{"formula": "Ni₂RuGa₃", "sg": "#164", "xc": "PBEsol", "remark": "doubtful: the cell and its end members may not have kept one structure", "energy relative to the composition-weighted average of RuGa and NiGa in their Pm-3m forms [meV atom⁻¹]": 17.80}